Simulation summary

compound  symmetry  functional  result
monoclinic B1 O3 W1  C2/c  r²SCAN  shear modulus 193 GPa; elastic modulus 477 GPa
monoclinic Sb1 Te4(001)  P21/m  r²SCAN+rVV10  surface energy 0.3 J/m2
triclinic ordered TcSe1.5S0.5  P-1  HSE  computed band gap 1.3 eV
monoclinic As1 In3 Se3  Cm  Boltzmann equation in r²SCAN+rVV10  relative coherence contribution to the lattice thermal conductivity at room temperature (dispersion-corrected r2SCAN) 3.00 %; max/min LTC anisotropy at room temperature (DFT-r2SCAN + BTE) 2.35; lattice thermal conductivity along the least conductive direction at room temperature (BTE, r2SCAN) 1.47 W/m-K; mode-averaged phonon linewidth normalized by frequency at room temperature in r2SCAN with van der Waals corrections 1.9 %; lattice thermal conductivity (κ_xx + κ_yy + κ_zz)/3 at room temperature (r2SCAN, BTE) 2.32 W/m-K